DFT results

Q: What does r2SCAN give for substitutional lead on the silicon site (4-fold site) in monoclinic CaNiSi2 in C2/c, monoclinic (on 1 of 16 sublattice sites)?
A: The substitution energy E_sub is 1.74 eV.

Q: What does r2SCAN+rVV10 give for the neutral molybdenum vacancy (next to 3 Se and 3 Te) in trigonal TaMoSe2Te2 in P3m1, trigonal (36 atoms per supercell) (remark: doubtful)?
A: The cell spin magnetic moment is 4.931 Bohr magnetons and the largest single-site spin moment (m_max) is 0.488 Bohr magnetons.

Task: estimate the optB88-vdW result for a (010) film of Sr3PdCu (about 8 Å thick (on the ordered crystal's own axes), with Na for the outermost Sr).
Answer: workfunction 3.31 eV

Task: estimate the r2SCAN result for neutral oxygen at an interstitial site in cubic Mg6CrS8 in Fm-3m, cubic (30 atoms per supercell).
Answer: maximum host-atom displacement 0.518 angstrom

Q: What does HSE06 give for substitutional scandium on the magnesium site (site 2 of 2) in clinoenstatite-type MgGeO3 (on 1 of 8 sublattice sites) (remark: doubtful: it includes the strain energy of another functional's geometry)?
A: The substitution energy E_sub is 0.02 eV.

Task: estimate the LC-ωPBE result for substitutional nitrogen on the oxygen site (site 4 of 4) in Dion–Jacobson layered perovskite CsBiNb2O7 (on 1 of 28 sublattice sites).
Answer: calculated HOMO-LUMO gap 7.346 eV, cell spin magnetic moment 1 Bohr magnetons and largest single-site spin moment (m_max) 0.562 Bohr magnetons

Task: estimate the PBEsol result for a tetragonal TiRuAgAl(100) slab in I-4m2, tetragonal (5.6 Å slab).
Answer: near-Fermi-level density of states (DOS, window half-width ≈ 0.2 eV) 0.816 states/eV per atom

Q: What does HSE06 give for monoclinic Au2Ga5 in C2/c, monoclinic (remark: doubtful: it includes the strain energy of another functional's geometry)?
A: The heat of formation is -0.13 eV atom⁻¹.

Task: estimate the rVV10 result for Nb substituting for Mo (site 2 of 2) in VMo2TaS8 in Pmm2 (1 in 4).
Answer: near-Fermi-level density of states (DOS, window half-width ≈ 0.4 eV) 0.588 states/eV per atom

Q: What does PBEsol give for a neutral Zn vacancy in Sc3Zn2Ga in P-3m1 (36-atom cell)?
A: The near-Fermi-level density of states (DOS, window half-width ≈ 0.4 eV) is 0.796 states/eV per atom.

Task: estimate the r2SCAN result for a rhombohedral Ta4Mo3(0001) slab in R-3m, rhombohedral (13.1 Å slab).
Answer: γ_surf 3.00 J m-2

Task: estimate the PBEsol result for tetragonal BaCaMnCoO5 in I4/mmm, tetragonal.
Answer: calculated Eg 0.00 eV